Computed values

MnFeCo<sub>3</sub>Ni<sub>3</sub> (space group No. 99), +1.2% isotropic strain within the (001) plane
functional: MEAM (force field)
strain energy per atom: 2.457 meV/atom
average in-plane stress (tensile positive): 2.865 GPa

Hf<sub>3</sub>ScSb<sub>2</sub> (space group No. 115)
functional: PET-OMat-S (machine-learned potential)
remark: without LO-TO splitting
highest optical phonon frequency at Γ: 261 cm-1

Fe<sub>6</sub>BP<sub>2</sub> (space group No. 189), ferromagnetically ordered
functional: HSE
calculated band gap: 0.0 eV

Sn3S (space group Pmm2), +3% biaxial strain in the (001) plane, other dimensions held
functional: SCAN
remark: doubtful: the k-mesh, or the interpolation on it, may be too coarse
density of electronic states g(E) within roughly 0.2 eV on either side of the Fermi level: 0.369 states/eV per atom
⟨v<sub>F</sub>⟩: 8.224 10⁵ m/s

FeBi<sub>6</sub>O<sub>12</sub> (space group No. 148)
functional: HSE
magnetic moment per atom: 0.2 μB per atom

Mn<sub>3</sub>Co<sub>4</sub>Al (space group No. 65)
functional: GAM
magnetic moment per atom: 1.7 μB per atom

Ag<sub>2</sub>CdSiS<sub>2</sub>Se<sub>2</sub> (space group No. 5), uniaxial strain ε = +1.6% along [010]
functional: B3LYP
calculated band gap: 2.0 eV

NaBiHf<sub>2</sub>O<sub>6</sub> (space group No. 12)
functional: mBJ
calculated band gap: 4.5 eV